Simulation summary

Q: What does DFT-HSE06 give for a lanthanum substitutional on calcium in CaSc₂In₃ (space group P4/mmm) (1 in 4)?
A: The energy of substitution is -0.42 eV.

Q: What does DFT-r2SCAN give for a cadmium substitutional on indium in InGaNAs (space group P3m1) (1 in 9)?
A: The energy of substitution is 0.57 eV.

Task: estimate the vdW-DF2 result for Nb substituting for Zr in Zr2Br5Cl (space group Amm2) (1 in 8) (remark: doubtful: it includes the strain energy of another functional's geometry).
Answer: energy of substitution 2.38 eV

Task: estimate the PET-OMat-S (machine-learned potential) result for Zr substituting for Zn in InGaZnO4 (space group R3m) (1 in 7).
Answer: energy of substitution -3.02 eV